{"compound": "bare (0001) face of beta-Si3N4", "system": "surface N atom (bonded to H and 2 Si; 0.3 Å below the adsorbate-free surface's top heavy atom) beside reacted SiMe3Cl (split into C3H8Si (on N and Si), H (on N) and Cl (on Si)), θ = 0.67 nm⁻²", "method": "r2SCAN ΔSCF on r2SCAN+rVV10 geometries", "remark": "its lab check passed, but had no case like this; the surface is metastable, as it has a lower form; other products may be lower", "N 1s binding energy (referenced to the vacuum level of the adsorbate-free surface, calibrated to one measured line) [eV]": 404.21, "N 1s core-level shift with respect to the substrate line [eV]": 1.58, "initial-state contribution to the N 1s core-level shift relative to the substrate peak [eV]": 1.28, "relaxation contribution to the N 1s chemical shift with respect to the substrate peak [eV]": 0.30}
{"compound": "diamond cubic silicon", "system": "substitutional magnesium, μ_tot(q = 0) = 2 μB, μ_tot(q = -1) = 1 μB", "method": "DFT-r2SCAN", "remark": "the spin is unsure", "ΔQ in the one-dimensional configuration coordinate diagram (0/-1) [amu^½ Å]": 1.14, "maximum ionic displacement between the 0 and -1 charge states [Å]": 0.07}
{"compound": "alpha-quartz SiO2", "space_group": "P3221", "system": "interstitial Au, charge 0, spin 1/2, about C1 symmetry, nucleus: O with 2 Si at 1.63 to 1.64 Å and 1 Au at 2.33 Å, 2.33 Å from the atom with the most spin", "method": "DD-PBE0 on HSE06 geometries", "remark": "this charge is never the stable one", "isotropic hyperfine parameter a for ¹⁷O [MHz]": -35.7, "axial component of the ¹⁷O hyperfine tensor, (A∥ − A_iso)/2 [MHz]": -5.21, "CQ(¹⁷O) [MHz]": -5.43, "∫(ρ↑ − ρ↓) dV over the atom's Voronoi cell [electrons]": 0.035}
{"compound": "O* on Mo(110) with 1.8 pre-adsorbed CH2CHCH2* per nm²", "system": "A = 1.12 nm²", "method": "optB88-vdW//rev-vdW-DF2", "remark": "the same calculation in rev-vdW-DF2 missed its lab check on clean surfaces", "formation energy (reference species: H2O(g), H2(g)) [eV]": -2.04, "ΔE_ads relative to the clean surface (positive = weaker adsorption) [eV]": -0.13}
{"compound": "IGZO", "space_group": "No. 10", "system": "gallium-site platinum, Ga and Zn ordered in rows, charge +2, spin 1/2, about C1 symmetry, nucleus: O with 1 Pt at 1.85 Å and 2 Zn at 2.10 to 2.13 Å, 1.85 Å from the atom with the most spin", "method": "r2SCAN on HSE06 geometries", "CQ(¹⁷O) [MHz]": -11.6, "∫(ρ↑ − ρ↓) dV over the atom's Voronoi cell [electrons]": 0.183}
{"compound": "Si(OEt)4 adsorbed on amorphous HfO2 with 6.7 OH per nm²", "system": "adsorbed as the whole molecule, 0.84 per square nanometre", "method": "HSE06-D3//r2SCAN+rVV10", "remark": "not checked against measurements; one small patch, and a learned potential made the glass; a bond of the surface opens", "adsorption energy E_ads (negative = exothermic) [eV]": -1.87}
{"compound": "reaction Ru(dmbd)(CO)2* → Ru(CO)2* + dmbd* on Ru(10-11)", "system": "dmbd: 2,3-dimethylbutadiene", "method": "RPBE//rev-vdW-DF2", "remark": "this method puts whole depositions too far uphill", "ΔEr (each adsorbed species calculated separately) [eV]": -0.16}
{"compound": "GaN(10-10), initially unterminated, after 4.1 N/nm² were exchanged for 3 Cl each", "system": "cell area 0.99 nm²", "method": "rev-vdW-DF2//r2SCAN+rVV10", "remark": "a rebuilt layer, which a real surface needn't reach", "E_vac(modified) − E_vac(unmodified), each relative to the potential deep in the slab [eV]": 1.41}
{"compound": "rock-salt MgO supercell with 2 of its 16 Mg atoms replaced by Be", "system": "one SQS realization, (001) film biaxially strained by -2%, symmetry P1", "method": "DFT-PBEsol", "remark": "not checked against measurements", "strain energy E_strain relative to the zero-stress cell [meV per formula unit]": 12.7, "average in-plane stress (tensile positive) [GPa]": -5.8}
{"compound": "bare C54-phase TiSi2(001)", "system": "surface Si atom (bonded to 2 Si and 4 Ti, and to C of the adsorbate; 0.1 Å above the adsorbate-free surface's top heavy atom) beside intact adsorbed pyrrole, θ = 0.64 nm⁻²", "method": "PBEsol ΔSCF on r2SCAN+rVV10 geometries", "remark": "its lab check passed, but had no case like this; the thin slab distorts; the surface is metastable, as it has a lower form", "Si 2p3/2 binding energy (referenced to the Fermi level, calibrated to one measured line) [eV]": 99.43, "Si 2p3/2 core-level shift with respect to the substrate line [eV]": 0.28}
{"compound": "the gas-phase reaction GaMe2(NiPr2) → GaMe2(NHiPr) + propene", "method": "ωB97M-V//PBE0-D3(BJ)", "remark": "not checked against measurements", "ΔH‡ (298 K), one step [kJ mol⁻¹]": 272.7, "one-step activation free energy at 298 K and 1 bar [kJ mol⁻¹]": 272, "one-step activation free energy at 500 K and 1 bar [kJ mol⁻¹]": 272, "one-step activation free energy at 700 K and 1 bar [kJ mol⁻¹]": 273}
{"compound": "Sc at the fcc Ir Σ5 (210)[001] symmetric tilt GB", "system": "one solute per 0.83 nm² of boundary area", "method": "DFT-r2SCAN", "remark": "this method missed its lab check", "minimum segregation energy over all sites, relative to a substitutional site in bulk Ir (negative if bound) [eV]": -0.77}